Simulation summary

activated complex [Zr(N(CH3)2)4·Si2H6]‡ of the gas-phase silylation to Zr(N(CH3)2)3(SiH3) + SiH3N(CH3)2, singlet path by ωB97X-D3(BJ) -> imaginary frequency magnitude 220 1/cm, zirconium–silicon interatomic distance for the additional bond joining the reactants 2.86 Å, Mayer bond index of the additional Zr–Si bond joining the two reactants 0.27, zirconium–hydrogen interatomic distance for the additional bond joining the reactants 2.43 Å, Mayer bond index of the additional Zr–H bond joining the two reactants 0.15, net Hirshfeld charge on the first reactant moiety 0.15 e